{"formula": "trigonal Ga2InAsSb2", "sg": "P3m1", "xc": "r2SCAN", "electronic density of states near the Fermi level (within about 0.2 eV) [states/eV per atom]": 0.054}
{"formula": "tetragonal ordered Zr0.5Ti0.5VSi", "sg": "P4mm", "xc": "HSE06", "electronic density of states near the Fermi level (within about 0.2 eV) [states/eV per atom]": 0.391}